Computed values

| formula | symmetry | case | functional | result |
|---|---|---|---|---|
| Ge2SiN4 | R3m | - | GGA-PBEsol | lattice constant a 5.709 Å; cell length c 13.97 Å; volumetric mass density 5.796 g/cc; mean nearest-neighbour (NN) spacing 1.866 Å; average distance between Si and its 4 nearest neighbours 1.861 Å |
| Fe2Co3PtNi2 | Cmmm | - | r²SCAN | lattice constant a 7.331 Å; unit-cell parameter b 7.368 Å; cell length c 3.457 Å; volumetric mass density 10.69 g/cc; mean nearest-neighbour (NN) spacing 2.501 Å; average distance between Fe and its 12 nearest neighbours 2.548 Å |
| ScPdIn2 | C2/m | - | r²SCAN | lattice constant a 6.388 Å; unit-cell parameter b 6.406 Å; cell length c 8.524 Å |
| Ru7Ir3 | P-6m2 | iron-on-ruthenium substitution (FeRu) (site 4 of 4), Fe doping level: 4.76% | r²SCAN | lattice constant a 2.710 Å; cell length c 21.52 Å; average nearest-neighbor distance at the 12-coordinate dopant site 2.671 Å; volumetric strain based on volume per atom -0.292 % |
| Sc6P3As2Sb | C2/m | - | r²SCAN | lattice constant a 16.87 Å; unit-cell parameter b 3.847 Å; cell length c 7.762 Å |
| BaAuAs | Cmcm | - | r²SCAN | lattice constant a 4.572 Å; unit-cell parameter b 7.913 Å; cell length c 9.126 Å; volumetric mass density 8.232 g/cc; mean nearest-neighbour (NN) spacing 2.921 Å; average distance between Au and its 3 nearest neighbours 2.639 Å |
| Mg4Pd5Cu | P4/mmm | silver-on-palladium substitution (AgPd) (next to 4 Cu, 4 Mg and 6 Pd), 1/20 substitution | r²SCAN | lattice constant a 3.176 Å; cell length c 15.07 Å; average nearest-neighbor distance at the 14-coordinate dopant site 2.871 Å; volumetric strain based on volume per atom 0.559 % |
| Co6PdNi | P3m1 | - | r²SCAN | lattice constant a 2.532 Å; cell length c 16.30 Å |
| gamma-gallium selenide | - | chromium-on-gallium substitution (CrGa) (site 1 of 2), 1/14 substitution | r2SCAN+D3(BJ) | lattice constant a 3.769 Å; cell length c 23.94 Å; average nearest-neighbor distance at the 4-coordinate dopant site 2.452 Å; volumetric strain based on volume per atom 0.063 % |
| Rb2Ag2ZrS2Se2 | C2 | - | r²SCAN | lattice constant a 6.174 Å; unit-cell parameter b 13.79 Å; cell length c 6.157 Å |
| In6PAs3Sb2 | P-4m2 | - | r²SCAN | lattice constant a 4.403 Å; cell length c 18.67 Å |
| Ti2PdS6 | P-1 | - | HSE06+D3 | lattice constant a 3.230 Å; unit-cell parameter b 5.959 Å; cell length c 9.650 Å; volumetric mass density 3.784 g/cc; mean nearest-neighbour (NN) spacing 2.280 Å; avg. interlayer spacing 5.595 Å |